compound	system	functional	remark	result
second intermediate in the aqueous cleavage of the Sn-O bond of SnF3-OSi(OH)3 (a cluster model of a silicate of Sn) by H2O2 (keeping its O-O bond)	3 further explicit waters, etchant at 1 mol/L, a path on which the metal first binds the new group; at this point: with the bond whole and a new group other than water on the metal	ωB97M-V/SMD//B3LYP-D4	-	Sn-O Wiberg bond order (bond to the leaving group) 0.34; intrinsic atomic orbital charge on the central Sn 2.08 e; intrinsic atomic orbital charge on the leaving O -0.89 e
H interstitial near the amorphous HfO2/monolayer WSe2 interface	distance to interface 2 = 5.6 Å, in a-HfO2, CN(O) = 1 at q = +1, CN(Hf) = 3 at q = -1	TASK	one site in one model; shallow levels aren't counted	stable charge across the gap of monolayer WSe2 1 e
amorphous TiSi2O6	one HCl molecule, at one cell's bottleneck, in a ring of 2 Ti, 4 Si and 6 O atoms, centred 1.8 Å from the nearest atom of the undisturbed glass, closest contact H to O 2.14 Å	transition-state theory on r²SCAN+rVV10	not checked against measurements; a learned potential made the glass; for the intact gas, which may also react with the glass; uncertain by an order of magnitude or more; a real film may be far more permeable	log10 of the permeability in mol/(m s Pa) (that cell's, dilute gas, 200 °C) -30.7; log10 of the permeability in mol/(m s Pa) (that cell's, dilute gas, 400 °C) -26.1; log10 of the permeability in mol/(m s Pa) (that cell's, dilute gas, 900 °C) -21.4
reaction Rh(cyclo[CCH2CH2CHCHCH2CH2CH])(EtCp)* → Rh(EtCp)* + cyclo[CCH2CH2CHCHCH2CH2CH]* on Rh(100)	-	harmonic transition-state theory on RPBE//rev-vdW-DF2	an adsorbate's ring lies on the surface, and has nearly left its metal; a much lower path may exist; DFT didn't follow the whole path; the saddle is mainly another motion than the bond's breaking	log10 of the forward rate constant in s⁻¹ (200 °C) -6.2; log10 of the forward rate constant in s⁻¹ (300 °C) -2.8; log10 of the forward rate constant in s⁻¹ (400 °C) -0.4